Simulation summary

1. V4CrFe3 (C2): DFT (r2SCAN) mean nearest-neighbour (NN) distance of chromium for a coordination number of 8 2.474 Å, mean nearest-neighbour (NN) distance of iron for a coordination number of 8 2.487 Å
2. orthorhombic intermetallic V₃CrW₂ (Amm2, orthorhombic): DFT (r2SCAN) mean nearest-neighbour (NN) distance of chromium for a coordination number of 8 2.596 Å